Relaxed structures from a DFT study of an N vacancy near the interface of Si3N4 on GaN(1-100)

They can include metastable forms and reference structures, such as a clean host or a free molecule. Learned potentials proposed many of the starting structures, and made any amorphous part.

A periodic cell (Ga160H36N299Si100, charge -1), relaxed in HSE06:
595
Lattice="12.7344 10.3688 0 -12.7344 10.3688 0 -0.7444 -0.0573 24.4299" pbc="T T T"
H 7.704 9.901 0.023
Ga -1.793 2.457 0.521
N 4.531 4.472 0.542
Ga -8.092 12.789 0.459
Ga -1.82 12.835 0.467
Ga 4.686 12.793 0.457
Ga -5.016 12.979 0.53
Ga 7.79 12.976 0.455
N 4.568 14.838 0.53
N -11.327 9.616 0.628
N 1.429 9.616 0.611
N -1.904 9.767 0.612
Ga 1.455 2.529 0.653
N -1.897 4.483 0.73
N -5.03 4.625 0.696
N 1.298 4.586 0.677
N 10.846 9.693 0.702
Ga 1.466 12.899 0.656
N -1.916 14.838 0.749
N 1.291 14.947 0.692
N -5.041 14.996 0.776
Ga -8.192 7.737 0.934
Ga 1.288 7.696 0.895
Ga -1.9 7.781 0.885
N -8.027 9.674 0.879
N 4.731 9.705 0.867
Ga -1.904 18.089 0.923
Ga 1.273 18.058 0.902
Ga -5.027 7.731 0.954
Ga 7.709 7.731 1.03
Ga 4.543 7.764 0.952
N -4.985 9.67 0.977
N 7.767 9.667 1.013
Ga 12.532 10.343 1.528
Ga -0.203 10.356 1.482
N -3.407 12.34 1.534
N -0.21 12.308 1.522
N 9.343 12.332 1.543
N -0.2 1.931 1.557
Ga 2.947 5.141 1.579
Ga -9.726 10.339 1.647
Ga 3.023 10.35 1.636
N -9.67 12.298 1.613
N 3.094 12.31 1.608
N -6.538 12.357 1.62
N 6.256 12.372 1.584
Ga 2.952 15.504 1.571
Ga 6.079 5.14 1.704
Ga -3.441 5.164 1.723
Ga -0.287 5.167 1.668
Ga -3.387 10.404 1.704
Ga 9.36 10.392 1.743
Ga -0.298 15.517 1.682
Ga 6.113 15.501 1.682
N -6.63 7.067 1.836
N -0.328 7.13 1.817
N 2.904 7.093 1.77
Ga -6.538 10.423 1.801
Ga 6.214 10.436 1.807
Ga -3.448 15.517 1.766
N -0.321 17.474 1.844
N 2.905 17.453 1.757
N -3.441 7.108 1.854
N 6.086 7.076 1.871
N -3.439 17.456 1.904
Ga -0.218 2.556 3.431
N 2.96 4.52 3.449
N -0.217 9.734 3.397
Ga -3.399 12.933 3.44
Ga -0.223 12.917 3.413
Ga 3.019 12.936 3.448
Ga 9.339 12.94 3.44
N 2.969 14.889 3.44
N -0.214 20.094 3.43
Ga 3.008 2.566 3.452
N -3.427 4.514 3.534
N -0.245 4.511 3.495
N -9.768 9.702 3.484
N -3.382 9.73 3.53
N 2.971 9.71 3.475
Ga -6.578 12.946 3.477
Ga 6.179 12.95 3.458
N -6.62 14.886 3.531
N -0.246 14.868 3.506
N 6.129 14.888 3.509
Ga 2.929 7.745 3.576
Ga -6.608 7.756 3.617
Ga -3.422 7.767 3.629
Ga -0.262 7.773 3.595
Ga 6.118 7.761 3.645
N -6.576 9.717 3.594
N 6.161 9.726 3.601
N 9.356 9.727 3.564
N -3.427 14.871 3.57
Ga -0.258 18.133 3.615
Ga 2.933 18.106 3.57
Ga 9.318 7.763 3.666
N -1.801 1.94 4.392
N 1.386 1.939 4.375
Ga 1.362 5.15 4.401
Ga 4.522 5.162 4.441
Ga -11.366 10.354 4.388
Ga -8.192 10.352 4.447
Ga -1.777 10.356 4.408
Ga 1.365 10.356 4.369
Ga 4.544 10.358 4.446
Ga 10.962 10.358 4.43
N -8.163 12.303 4.427
N -4.98 12.31 4.41
N -1.801 12.304 4.386
N 1.389 12.309 4.359
N 4.589 12.309 4.413
N 7.762 12.314 4.411
Ga 1.367 15.513 4.399
Ga 4.534 15.529 4.428
Ga -5.015 5.164 4.455
Ga -1.824 5.155 4.45
N -8.213 7.113 4.494
N -5.018 7.114 4.519
N -1.834 7.111 4.52
N 1.338 7.11 4.478
N 4.51 7.116 4.51
N 7.711 7.113 4.537
Ga -4.974 10.361 4.461
Ga 7.761 10.364 4.476
Ga -5.024 15.529 4.468
Ga -1.821 15.516 4.468
N -1.826 17.473 4.543
N 1.349 17.471 4.483
Ga 1.379 2.565 6.238
N -11.363 9.706 6.234
N 1.368 9.709 6.22
Ga 1.38 12.931 6.228
Ga -1.803 2.562 6.257
N -5.011 4.522 6.287
N -1.825 4.512 6.288
N 1.372 4.519 6.253
N 4.544 4.526 6.282
Ga -1.831 7.746 6.334
Ga 1.353 7.748 6.3
Ga -8.195 7.755 6.319
Ga -5.013 7.754 6.336
Ga 4.532 7.758 6.329
Ga 7.719 7.754 6.35
N -8.194 9.711 6.275
N -4.983 9.709 6.278
N -1.787 9.705 6.252
N 4.539 9.715 6.274
N 7.75 9.711 6.289
N 10.95 9.705 6.268
Ga -8.172 12.943 6.271
Ga -4.988 12.939 6.269
Ga -1.801 12.926 6.253
Ga 4.57 12.945 6.261
Ga 7.749 12.943 6.268
N -5.015 14.887 6.298
N -1.821 14.876 6.301
N 1.379 14.884 6.252
N 4.552 14.896 6.27
Ga 1.362 18.113 6.304
Ga -1.825 18.113 6.351
N -0.204 1.923 7.19
Ga -3.423 5.146 7.222
Ga -0.221 5.14 7.195
Ga 2.954 5.158 7.206
Ga 6.133 5.162 7.226
N -6.607 7.118 7.242
N -3.428 7.1 7.242
N -0.232 7.096 7.218
N 2.938 7.113 7.223
N 6.122 7.118 7.247
Ga -12.931 10.337 7.193
Ga -9.788 10.349 7.181
Ga -3.383 10.341 7.168
Ga -0.2 10.336 7.183
Ga 9.352 10.343 7.177
Ga -6.587 10.357 7.164
Ga 2.943 10.351 7.174
Ga 6.145 10.359 7.167
N -9.771 12.305 7.19
N -6.581 12.312 7.21
N -3.39 12.295 7.191
N -0.2 12.29 7.183
N 2.969 12.307 7.179
N 6.156 12.315 7.207
N 9.343 12.298 7.194
Ga -3.422 15.512 7.227
Ga -0.214 15.506 7.198
Ga 2.963 15.525 7.202
Ga 6.138 15.532 7.22
N -3.427 17.467 7.248
N -0.222 17.462 7.224
N 2.949 17.479 7.222
N -0.218 4.488 9.032
Ga -0.248 7.725 9.044
Ga -9.782 7.754 9.047
Ga 2.945 7.755 9.047
N -9.776 9.711 9.011
N -6.583 9.724 8.975
N -3.392 9.681 8.979
N -0.185 9.682 9.02
N 2.957 9.713 9.006
N 6.149 9.726 8.975
N 9.343 9.682 8.985
Ga -3.389 12.92 9.048
Ga -0.192 12.902 9.046
Ga -9.759 12.951 9.037
Ga 2.98 12.952 9.029
N -0.208 14.854 9.034
N 2.984 14.901 9.049
Ga -0.24 18.093 9.047
N -0.184 20.051 9.027
Ga -0.197 2.536 9.052
Ga -3.392 2.554 9.051
N -3.444 4.502 9.062
N 2.974 4.531 9.05
Ga -3.451 7.725 9.076
Ga -6.603 7.768 9.076
Ga 6.129 7.769 9.078
Ga -6.574 12.96 9.067
Ga 6.163 12.962 9.065
N -6.592 14.904 9.063
N -3.44 14.868 9.064
N 6.145 14.906 9.059
Ga -3.449 18.094 9.079
N -1.848 7.047 9.942
N 1.344 7.091 9.946
Ga -4.979 10.349 9.873
Ga -1.802 10.287 9.907
Ga 10.933 10.29 9.91
Ga -8.169 10.398 9.871
Ga 4.565 10.4 9.87
Ga 7.753 10.351 9.874
N -1.841 17.414 9.936
N 1.354 17.46 9.948
N -1.792 1.877 9.972
N 1.412 1.906 9.992
Ga -1.829 5.093 9.954
Ga 1.37 5.13 9.964
Ga -5.026 5.154 10.046
Ga 4.568 5.173 10.01
N -8.2 7.127 9.985
N -5.041 7.106 10.039
N 4.528 7.126 9.977
N 7.693 7.104 10.034
Ga -11.339 10.32 9.994
Ga 1.395 10.32 9.989
N -1.786 12.243 9.965
N -4.974 12.311 9.994
N 1.419 12.275 9.986
N 7.759 12.315 9.997
N -8.184 12.357 10.005
N 4.554 12.36 10.002
Ga -5.025 15.52 10.044
Ga -1.823 15.46 9.952
Ga 1.38 15.499 9.963
Ga 4.576 15.543 10.015
N -4.977 9.681 11.64
N 7.758 9.681 11.636
N -8.119 9.776 11.642
N 4.616 9.775 11.64
N -1.791 9.581 11.685
N 10.946 9.583 11.686
Ga -1.769 2.455 11.834
Ga 1.451 2.518 11.839
N -1.843 4.399 11.758
N 1.395 4.463 11.784
Ga -1.905 7.639 11.767
Ga 1.294 7.727 11.754
Ga -8.247 7.82 11.789
Ga 4.485 7.819 11.781
N 1.436 9.684 11.849
Ga -1.756 12.821 11.825
Ga 1.465 12.887 11.832
N -1.832 14.763 11.754
N 1.412 14.832 11.783
Ga -1.899 18.008 11.759
Ga 1.301 18.098 11.756
N -5.077 4.545 11.908
N 4.596 4.608 11.868
Ga -5.083 7.76 11.899
Ga 7.655 7.756 11.894
N -11.302 9.686 11.853
Ga -8.175 13.032 11.873
Ga -4.936 12.959 11.86
Ga 4.57 13.034 11.869
Ga 7.797 12.959 11.864
N -5.074 14.909 11.903
N 4.612 14.983 11.88
Ga -6.51 10.414 12.548
N -0.306 6.96 12.637
Ga -3.376 10.138 12.624
Ga 9.357 10.139 12.619
Ga 6.228 10.402 12.554
N -6.563 12.335 12.646
N 6.174 12.326 12.649
N -0.297 17.327 12.626
N -0.106 1.844 12.749
Ga -0.242 4.958 12.714
N 2.854 7.089 12.695
Ga -12.966 10.239 12.746
Ga -0.227 10.237 12.737
N -0.089 12.207 12.74
Ga -0.232 15.324 12.709
N 2.858 17.463 12.71
Ga -3.409 4.955 12.803
Ga 2.938 5.154 12.765
N -3.469 6.945 12.778
Ga -9.599 10.326 12.764
Ga 3.141 10.321 12.766
N -3.347 12.095 12.782
N 9.375 12.099 12.795
Ga -3.404 15.319 12.795
Ga 2.947 15.528 12.767
N -3.457 17.302 12.75
N -6.731 7.369 12.937
N 6.004 7.363 12.916
Ga -6.614 5.3 13.045
Ga 6.104 5.289 13.022
N -9.71 12.286 12.972
N 3.044 12.288 12.97
H -6.568 12.519 13.65
H 6.163 12.506 13.653
N 3.852 9.144 14.129
N -8.887 9.16 14.136
H -0.753 9.841 14.125
H -0.77 20.231 14.135
Si -10.06 7.978 14.237
Si 2.681 7.961 14.225
N -3.769 9.21 14.222
N 8.966 9.182 14.192
N -0.332 4.032 14.349
Si -0.297 7.421 14.305
N -0.289 14.394 14.341
Si -0.292 17.788 14.293
N -3.457 3.867 14.381
N 3.149 4.326 14.41
Si 5.464 8.526 14.351
Si -7.274 8.556 14.359
N 6.38 9.943 14.376
N -6.358 9.972 14.373
Si -0.084 12.735 14.45
N -3.402 14.224 14.371
N 3.185 14.703 14.414
Si -3.451 17.895 14.433
Si -0.118 2.372 14.457
Si -3.458 7.548 14.457
Si -3.128 12.544 14.501
Si 9.568 12.545 14.522
N 1.071 8.43 14.62
Si -9.839 13.016 14.648
Si 2.929 13.018 14.642
N 1.062 18.818 14.614
N -6.755 15.35 14.931
N -1.852 7.514 14.969
N 6.023 15.369 14.993
N -1.847 17.868 14.955
N -1.578 1.763 15.12
N -1.544 12.116 15.103
Si 7.887 10.005 15.197
Si -4.855 10.069 15.197
N 1.382 2.126 15.386
N 0.279 6.274 15.416
N 1.426 12.484 15.373
N 0.309 16.647 15.393
N -4.307 16.656 15.435
Si 4.469 4.395 15.514
N -4.315 6.319 15.5
H -1.539 11.204 15.541
Si 4.488 14.782 15.529
H 11.165 11.219 15.556
N -4.143 11.633 15.63
N 8.584 11.563 15.641
N 2.889 7.107 15.672
N 5.588 7.535 15.735
N 2.878 17.524 15.704
Si -0.38 4.815 15.847
N -7.158 7.58 15.758
N -8.484 12.997 15.794
N 4.286 13.012 15.807
Si -3.54 15.043 15.836
Si -0.33 15.184 15.838
Si -3.572 4.662 15.869
H -1.792 17.588 15.927
Si 6.761 6.229 15.986
Si -5.977 6.311 16.038
H -1.794 7.276 15.952
Si 1.291 7.411 16.09
Si 1.269 17.809 16.098
N -1.974 4.849 16.513
N 7.722 8.991 16.539
H 7.315 13.863 16.496
N -1.925 15.251 16.497
H 6.772 8.642 16.625
N -5.046 9.084 16.562
Si -8.534 7.113 16.702
Si 4.209 7.07 16.678
H -6.018 8.824 16.69
N -4.484 3.519 16.895
N 2.258 10.449 16.87
N -10.538 10.455 16.906
N -4.457 13.995 16.923
N 4.258 5.33 16.991
H 1.69 15.156 16.968
N 4.271 15.734 16.986
Si 1.594 1.736 17.132
H 1.564 4.839 17.11
Si 1.65 12.093 17.118
N 0.618 4.494 17.23
N 0.749 14.828 17.153
Si 8.634 12.194 17.316
Si -4.099 12.302 17.29
Si -8.332 12.599 17.464
Si 4.448 12.586 17.472
N 0.824 7.983 17.573
H -2.838 9.806 17.618
N 0.749 18.37 17.567
H 9.884 9.641 17.746
N 6.659 6.154 17.791
Si 1.064 9.692 17.827
H -4.587 14.524 17.785
N -6.13 6.267 17.896
Si -11.726 9.698 17.866
N -0.663 9.922 17.887
N 3.843 8.08 18.044
Si 8.482 9.342 18.003
Si -4.22 9.511 17.973
N 4.802 10.946 18.036
N -7.982 10.963 18.038
N -0.718 20.305 17.951
Si -1.882 5.337 18.124
N -8.89 8.092 18.091
Si -9.325 9.834 18.105
Si 3.449 9.824 18.085
N -9.92 12.883 18.112
N 2.873 12.858 18.14
Si -1.861 15.694 18.125
Si 5.427 5.039 18.217
N 0.276 12.35 18.23
N -7.126 13.614 18.235
N 5.64 13.649 18.233
N 0.213 1.989 18.262
N -2.658 2.088 18.292
N -1.821 7.031 18.308
N 7.727 10.954 18.323
N -5.013 11.082 18.325
N -2.604 12.459 18.252
Si 5.379 15.454 18.253
N -1.887 17.393 18.324
Si -0.632 8.202 18.458
Si -0.703 18.567 18.474
Si -1.203 11.398 18.64
Si -1.249 1.038 18.716
Si 0.346 3.69 18.718
Si 0.479 14.064 18.658
H 2.335 16.555 18.861
N -3.411 5.139 18.972
H 2.503 6.078 18.957
N 8.329 7.934 18.983
N -4.28 8.092 18.957
Si -6.552 10.689 19.049
Si 6.202 10.575 19.059
N -3.321 15.393 19.052
N -1.184 4.202 19.228
N -10.666 9.817 19.24
N 2.101 9.852 19.211
N -1.018 14.626 19.167
Si -5.883 7.535 19.272
Si -2.79 3.511 19.404
Si -3.202 6.853 19.38
Si 3.516 7.021 19.426
Si 6.689 7.352 19.363
N -6.689 9.038 19.411
Si -3.255 17.137 19.416
Si 3.421 17.358 19.419
N 5.975 8.942 19.477
Si -2.535 13.792 19.493
N 5.004 6.017 19.685
N 4.768 16.213 19.707
Si 2.713 2.901 19.825
N 1.525 4.173 19.909
H -5.208 4.356 19.898
Si 5.83 13.119 19.9
Si -7.026 13.18 19.937
Si 2.808 13.225 19.866
N 1.633 14.511 19.907
N -0.127 8.388 20.064
H -7.397 8.953 20.135
N -0.172 18.728 20.079
H 5.318 8.938 20.254
N -1.644 10.849 20.292
N 11.061 10.845 20.381
N -8.522 13.748 20.435
Si -11.271 8.898 20.519
Si 1.509 8.948 20.509
N 6.035 11.524 20.521
N -6.791 11.576 20.546
N 4.356 13.626 20.5
N 6.974 14.208 20.585
N -6.104 14.35 20.727
N -9.925 7.816 20.821
N 2.866 7.881 20.793
N -3.278 2.834 20.939
H -0.649 3.351 20.939
H -0.449 13.736 20.921
N -2.772 6.913 20.999
N -5.877 7.251 20.999
N -10.662 12.168 20.951
N 2.219 12.158 21.045
N -2.769 17.255 21.022
Si 4.999 4.806 21.125
N 6.914 7.211 21.116
Si -0.844 9.541 21.137
Si 4.804 15.159 21.109
H -2.056 6.217 21.217
H -4.201 12.827 21.171
H -2.024 16.587 21.222
Si -0.869 19.876 21.17
H -5.775 6.293 21.292
H -10.031 11.452 21.275
Si 1.844 4.986 21.438
Si -2.034 12.217 21.353
H -5.534 16.651 21.396
H 2.951 11.622 21.495
N -0.501 12.905 21.497
Si 1.777 15.323 21.461
Si -2.099 1.724 21.571
N -0.632 2.571 21.587
N 3.459 5.342 21.797
N -12.045 9.763 21.807
N 0.705 9.788 21.802
Si -4.699 3.244 21.885
N 3.373 15.571 21.876
Si -5.117 13.642 21.967
Si 0.976 2.328 22.142
Si 1.044 12.666 22.168
N 1.211 6.376 22.328
Si -6.969 11.385 22.347
Si 5.903 11.38 22.311
N 1.156 16.725 22.346
Si -2.973 7.875 22.362
Si -5.824 8.295 22.436
H -1.158 14.251 22.444
Si -2.964 18.199 22.395
H -1.146 3.931 22.458
Si 2.677 7.418 22.466
Si 6.951 8.269 22.5
N -1.789 9.119 22.471
Si 2.603 17.794 22.508
N -1.76 19.428 22.538
N -4.25 9.076 22.612
N 1.31 3.921 22.65
N 8.522 9.046 22.687
N -7.053 9.589 22.693
N 5.756 9.596 22.704
N 1.257 14.273 22.681
N 5.599 15.224 22.684
N -7.157 15.239 22.82
N -4.269 4.622 22.851
N -1.247 4.877 22.854
N 7.126 12.486 22.916
N -4.342 14.945 22.875
N -1.292 15.176 22.864
N -2.618 11.804 23.025
N -10.096 9.131 23.144
N 2.707 9.174 23.099
N -5.845 12.486 23.074
N 10.147 11.696 23.206
Si -2.926 10.123 23.277
N -8.444 11.592 23.316
N 4.438 11.629 23.309
Si 0.38 5.193 23.393
Si 4.061 5.309 23.435
Si 9.84 10.025 23.397
Si -11.546 10.072 23.388
Si 1.24 10.066 23.376
Si 0.331 15.535 23.416
Si 4.087 15.655 23.43
Si -5.725 5.352 23.518
Si 4.188 9.925 23.541
N 1.004 1.384 23.553
Si -2.757 5.191 23.558
N -5.837 7.05 23.637
Si -8.613 9.894 23.556
N 1.072 11.745 23.579
Si -2.812 15.503 23.562
Si -5.744 15.736 23.612
N -8.997 6.91 23.683
N -2.84 6.857 23.701
N 3.73 6.931 23.718
N 6.915 7.059 23.727
N -2.845 17.171 23.727
H 0.063 6.844 24.046
H 0.024 17.195 24.065
H -5.799 9.874 24.425
